Compound  Space group  Case  Method  Remark  Average volume per atom [Å³/atom]
PbMgNa$_{2}$Se$_{4}$  I-4, tetragonal  at 1 GPa  optB86b-vdW  doubtful: it relaxed to a cell whose proportions differ from the given one's by over 8%  28
Ga$_{2}$ScLa  P4/mmm, tetragonal  -0.5% uniaxial strain along [001]  r2SCAN+SOC  -  22